Task: estimate the r²SCAN+rVV10 result for F₆K₂MgZn (Fm3̄m).
Answer: magnetization M 0.0 μB per atom